Formula & Symmetry & Case & Method & Remark & Result \\
\hline
monoclinic KBa$_2$NbO$_4$(O$_2$) & #15 & - & DFT (r2SCAN) & - & V/N 19.1 Å³ per atom \\
ReO2(AsO4) & P-1 & (001) surface & r2SCAN+rVV10 & - & ionisation energy I at the semilocal level 8.84 eV; electron affinity (semilocal DFT) 5.73 eV \\
beta-CsBiS$_2$ & - & - & DFT (r2SCAN) & - & formation energy -0.89 eV per atom \\
orthorhombic Ti$_{19}$N$_{20}$ & #65 & - & DFT (r2SCAN) & - & formation energy -1.86 eV per atom \\
orthorhombic ordered Ta$_5$Te$_{2.5}$Se$_{6.5}$ & #36 & - & r2SCAN+rVV10 & - & shear modulus 44 GPa; modulus of elasticity in tension 107 GPa \\
tetragonal BaIr$_2$Ge$_2$ & #139 & - & r2SCAN+rVV10 & - & V/N 20.9 Å³ per atom \\
Ba2AsCl & R-3m & - & HSE06+D3 & - & calculated E$_g$ 1.69 eV \\
trigonal Ca$_2$Fe$_{10}$O$_{17}$ & #150 & elements: metals & r2SCAN+U & - & ΔE for the lowest-energy site swap of two unlike atoms 0.13 eV \\
tetragonal LiSi$_2$BO$_6$ & #122 & - & DFT (r2SCAN) & - & shear modulus 56 GPa; modulus of elasticity in tension 133 GPa \\
rhombohedral La$_2$AlRhO$_6$ & #148 & - & DFT (r2SCAN) & - & shear modulus 77 GPa \\
KPtSn & Pnma & - & DFT (r2SCAN) & - & net spin moment 0.00 μB/atom \\
orthorhombic LaMnTi$_2$O$_6$ & #26 & - & DFT (r2SCAN) & - & shear modulus 75 GPa; modulus of elasticity in tension 196 GPa \\
orthorhombic WCo$_2$Ru & #63 & point defect v$_{\mathrm{Co}}^{×}$ & DFT (r2SCAN) & - & total magnetic moment change ΔM upon vacancy formation 1.81 μB \\
Ta3Ru8Al5 & Pm-3m & (100) surface & DFT (r2SCAN) & - & surface energy σ 3.25 J/m² \\
rhombohedral (CS$_2$)(S$_{12}$) & #166 & - & r2SCAN+rVV10 & - & crystal density 2.01 g/cm³; E$_{hull}$ (compound itself excluded from the hull) 65 meV/atom; cohesive energy (E$_{coh}$) 3.32 eV per atom \\
rhombohedral LiScZr$_2$N$_4$ & #166 & - & DFT (r2SCAN) & - & net spin moment 0.00 μB/atom \\
tetragonal Ba$_2$CBi & #122 & - & r2SCAN+rVV10 & - & formation energy -0.76 eV per atom \\
orthorhombic Sn$_2$NF & #49 & - & hybrid DFT (HSE06) & - & calculated E$_g$ 0.00 eV \\
Mn2In2O7 & Fd-3m & - & r2SCAN+U & - & highest magnetic moment on any atom 2.68 μB; magnetization 0.61 T; energetic preference for ferromagnetism over the lowest-lying alternative ordering 13 meV per magnetic atom \\
tetragonal Be$_{24}$C$_9$N$_4$ & #87 & - & hybrid DFT (HSE06) & - & calculated lowest direct bandgap 2.48 eV \\
triclinic SbB$_7$O$_{12}$ & #2 & - & DFT (r2SCAN) & with most of the surface rearranged & weighted surface energy of the Wulff shape 0.29 J/m²; fractional area of the dominant set of symmetry-equivalent faces on the Wulff polyhedron 39 %; Wulff shape flatness 1.47; degree of elongation of the equilibrium particle shape 1.5; Wulff shape sphericity Ψ 0.77; 5 nm particle formation energy -2.342 eV per atom \\
rhombohedral LaAg$_3$Sb$_2$S$_6$(10$\bar{1}$1) slab & #146 & - & r2SCAN+rVV10 & may be polar & surface energy σ 0.60 J/m² \\
Yb2Pa2O7 & Fd-3m & - & hybrid DFT (HSE06) & - & calculated E$_g$ 0.00 eV \\
Li2Mg2O3 & R-3m & - & DFT (r2SCAN) & - & crystal density 3.03 g/cm³; E$_{hull}$ (compound itself excluded from the hull) 26 meV/atom; cohesive energy (E$_{coh}$) 4.68 eV per atom \\
cubic Ba$_2$GaTaO$_6$ & #225 & point defect K$_{\mathrm{Ba}}$ & the study of a defect in DD-RSH-CAM (with r2SCAN's lattice and size correction) & - & E$_C$ − E$_D$ (DD-RSH-CAM) 5.74 eV; E$_A$ − E$_{VBM}$ of the defect (DD-RSH-CAM) 1.32 eV; deepest defect level from the nearest band edge (DD-RSH-CAM) 1.32 eV \\
rhombohedral La$_3$YO$_6$(21$\bar{3}$4) slab & #148 & - & DFT (r2SCAN) & on (21−34), next to La and O & dissociative adsorption barrier of gas-phase H$_2$ (r2SCAN) 0.19 eV; r²SCAN barrier height ΔE‡ for dissociating adsorbed H$_2$ 0.31 eV; r2SCAN transition-state energy for H$_2$ dissociation 0.19 eV; final-state energy for H$_2$ dissociation onto adjacent sites (r2SCAN) -0.15 eV \\
tetragonal Tl$_4$ZrS$_4$ & #114 & - & hybrid DFT (HSE06) & - & calculated E$_g$ 2.39 eV \\
orthorhombic NaCdP & #62 & - & an optimally tuned hybrid with spin-orbit coupling & - & calculated E$_g$ 0.82 eV \\
cubic MgSc$_2$O$_4$(310) slab & #227 & - & DFT (r2SCAN) & - & surface energy σ 1.60 J/m² \\
hexagonal ZnRe$_3$N$_6$ & #193 & - & DFT (PBEsol) & - & V/N 11.1 Å³ per atom \\
triclinic NaMgZnBeScSe$_5$ & #1 & - & DFT (r2SCAN) & - & calculated E$_g$ 1.77 eV \\
cubic ZrRu$_3$C & #221 & - & DFT (r2SCAN) & - & bulk elastic modulus 277 GPa \\